First-principles data

Q: What does HSE06 give for F_i in Al2HfO5 glass (site-averaged, E_F at the VBM, chemical potential referenced to molecular F2) (remark: this method failed its lab check; a learned potential made the glass)?
A: The formation energy of the defect with charge 0 is -1.08 eV and the formation energy of the defect with charge -1 is 0.02 eV.

Q: What does HSE06 give for Hf_Al in Al2O3 glass (remark: this method missed its lab check; a learned potential made the glass)?
A: The std. dev. over sites, vertical level vs. VBM, 0 → +1 is 0.49 eV and the std. dev. over sites, vertical level vs. VBM, -1 → 0 is 0.53 eV.

Q: What does r²SCAN give for glassy Ni7Si3 (remark: a learned potential made the glass; this method failed its lab check)?
A: The total thermal conductivity κ at room temperature is 6.99 W/(m K), the κ_el(300 K) is 6.13 W/(m K) and the phonon contribution to the thermal conductivity at room temperature is 0.87 W/(m K).

Task: estimate the r²SCAN result for Ti_i in La2O3 glass (mean value for the sites sampled) (remark: the same calculation in HSE06 failed its lab check; a learned potential made the glass).
Answer: (2+/0) level relative to the valence band maximum 3.26 eV

Q: What does r2SCAN+rVV10 give for germanium-antimony-tellurium glass (17 at.% Ge, 11 at.% Sb and 72 at.% Te) (remark: a learned potential made the glass)?
A: The c_v (harmonic, 100 K) is 0.174 J g⁻¹ K⁻¹, the c_v (harmonic, 150 K) is 0.193 J g⁻¹ K⁻¹, the c_v (harmonic, 200 K) is 0.201 J g⁻¹ K⁻¹, the c_v (harmonic, 250 K) is 0.205 J g⁻¹ K⁻¹, the c_v (harmonic, 300 K) is 0.207 J g⁻¹ K⁻¹ and the c_v (harmonic, 400 K) is 0.209 J g⁻¹ K⁻¹.

Task: estimate the r2SCAN+rVV10 result for antimony-tellurium-selenium glass (32 at.% Sb, 55 at.% Te and 13 at.% Se) (remark: a learned potential made the glass; its conductivities tend to be high).
Answer: amorphous limit of thermal conductivity (Cahill–Pohl) at room temperature 0.24 W/(m K), high-T Cahill-Watson-Pohl minimum thermal conductivity 0.24 W/(m K), longitudinal wave velocity 2.25 km s⁻¹ and shear wave speed 1.20 km s⁻¹

Task: estimate the r2SCAN with HSE06's shift result for amorphous Ta59Y27Hf7Zr7 oxide (remark: a learned potential made the glass).
Answer: calculated band gap energy by the Tauc method 4.735 eV and refractive index at a wavelength of 633 nm 2.117

Task: estimate the r2SCAN with HSE06's shift result for Si26.5Y11.3Mg2.4O34.7N25.1 glass (remark: a learned potential made the glass).
Answer: calculated band gap energy by the Tauc method 4.616 eV and refractive index at a wavelength of 633 nm 1.889

Q: What does r2SCAN+rVV10 give for Zr19La10.9Hf5.3O64.9 glass (remark: a learned potential made the glass; this method failed its lab check; its conductivities tend to be low)?
A: The vibrational thermal conductivity at 600 K in the Allen–Feldman model is 0.976 W/(m K).

Task: estimate the r2SCAN+rVV10 result for Zn27W7.9Ge4.8O60.3 glass (remark: a learned potential made the glass).
Answer: ρ 5.87 g cm⁻³

Task: estimate the HSE06 result for Ag_i in SnO2 glass (mean value for the sites sampled) (remark: this method failed its lab check; a learned potential made the glass).
Answer: effective on-site correlation energy U at charge +2 0.51 eV

Task: estimate the r2SCAN+rVV10 result for Si20.5B8.6Al6.8O64.1 glass (remark: a learned potential made the glass; the cells have voids).
Answer: ρ 2.24 g cm⁻³

Q: What does r²SCAN give for amorphous Ni54Ti27Zr19 (remark: a learned potential made the glass)?
A: The DC electrical resistivity at room temperature in the Kubo–Greenwood formalism is 187 μΩ·cm.

Task: estimate the r2SCAN with HSE06's shift result for germanium-silicon-sulfur glass (40 at.% Ge, 23 at.% Si and 37 at.% S) (remark: a learned potential made the glass; this method failed a lab check: Tauc gap, between like materials).
Answer: calculated band gap energy by the Tauc method 1.119 eV

Q: What does r2SCAN+rVV10 give for ITO glass (In:Sn = 63:37) (remark: a learned potential made the glass)?
A: The c_v (harmonic, 500 K) is 0.423 J g⁻¹ K⁻¹ and the c_v (harmonic, 600 K) is 0.435 J g⁻¹ K⁻¹.

Q: What does r²SCAN give for nickel-silicon-nitrogen glass (55 at.% Ni, 14 at.% Si and 31 at.% N) (remark: a learned potential made the glass)?
A: The c_v (harmonic, 100 K) is 0.233 J g⁻¹ K⁻¹, the c_v (harmonic, 150 K) is 0.330 J g⁻¹ K⁻¹, the c_v (harmonic, 200 K) is 0.398 J g⁻¹ K⁻¹, the c_v (harmonic, 250 K) is 0.447 J g⁻¹ K⁻¹, the c_v (harmonic, 300 K) is 0.482 J g⁻¹ K⁻¹ and the c_v (harmonic, 400 K) is 0.528 J g⁻¹ K⁻¹.